OFR2 predicts that Ga2AlAs2P (F222) (remark: doubtful: it includes the strain energy of another functional's geometry) has an alloy formation enthalpy from the F222 parent compounds Ga₂AlAs₃ and Ga₂AlP₃ of 12.36 meV/atom.